{"formula": "hexagonal Ga2 Pd1 Pt1 Ti2", "sg": "P6̄m2", "case": "at p = 16 GPa", "xc": "DFT (PBEsol)", "average volume per atom [Å³/atom]": 14}
{"formula": "Sc2CuAgSe4", "sg": "Cm", "case": "at 3 GPa", "xc": "SevenNet-l3i5+D3(BJ) (machine-learned potential)", "average volume per atom [Å³/atom]": 20}